amorphous InGaZnO4 of low density (5.53 g/cm³), H atom (neighbours Ga at 1.60 Å (which has 3 O), In at 2.20 Å (5 O); nearest O at 2.62 and 2.69 Å) at an O vacancy holding two H (charge +2; as one H on metal and a hydroxyl; the missing O was bonded to 1 In and 2 Ga; nearest metals Ga at 1.7 Å, In at 2.2 Å, Ga at 2.5 Å, Zn at 3.0 Å and Ga at 3.5 Å) by r2SCAN (remark: such values missed their lab check, which had only other elements; a learned potential made the glass) -> ²H QCC (C_Q) 0.068 MHz, ηQ 0.15